Within r2SCAN, ScAlN₂ (space group P4/mmm) is found to have a ΔEf of -1.62 eV atom⁻¹. Y166 (space group P6/mmm) was studied in PBE, where its ΔEf equals -0.15 eV atom⁻¹. Within rSCAN, MoSi2C3 (space group P3m1) (remark: doubtful: it includes the strain energy of another functional's geometry) is found to have a ΔEf of 0.04 eV atom⁻¹. Al₅P₂As₃ (space group R3m) was studied in SevenNet-0 (machine-learned potential), where its ΔEf equals -0.55 eV atom⁻¹. Within PBE+D3(BJ), HfVS₄ (space group C2/m) is found to have a ΔEf of -1.26 eV atom⁻¹. TiSiO4 (space group P2) was studied in MACE-MPA-0 (machine-learned potential), where its ΔEf equals -3.06 eV atom⁻¹. Within PBEsol, Pt₂GeSi (space group P2₁/m) is found to have a ΔEf of -0.62 eV atom⁻¹. Experiment gives LiAlH4 (P21/c) a formation enthalpy of -116.3 kJ/mol, or -0.2009 eV/atom (298.15 K). lithium alanate (space group P-43m) was studied in r2SCAN (remark: doubtful: it includes the strain energy of another functional's geometry), where its ΔEf equals -0.14 eV atom⁻¹. Within MACE-MPA-0 (machine-learned potential), La2PtAlSi2 (space group Imm2) is found to have a ΔEf of -0.94 eV atom⁻¹. Sn2Si3C2Ge3 (space group R3m) was studied in SevenNet-l3i5 (machine-learned potential) (remark: doubtful: it relaxed to a cell whose proportions differ from the given one's by over 8%), where its ΔEf equals 0.39 eV atom⁻¹. PtNi3Al4 (space group P4/mmm) was studied in SevenNet-l3i5 (machine-learned potential), where its ΔEf equals -0.75 eV atom⁻¹. Within SevenNet-0 (machine-learned potential), Hf₂TaNbB₈ (space group Pmmm) is found to have a ΔEf of -0.88 eV atom⁻¹. SnPtS₂Se₂ (space group P2/m) was studied in rev-vdW-DF2, where its ΔEf equals -0.43 eV atom⁻¹. Pb₆Te₂SSe₃ (space group Cm) was studied in revTPSS, where its ΔEf equals -0.45 eV atom⁻¹. BaSrZr2O6 (space group Fm-3m) was studied in PBE, where its ΔEf equals -3.27 eV atom⁻¹. Within PBE, MgZn₄S₃Se₂ (space group R3m) is found to have a ΔEf of -0.87 eV atom⁻¹.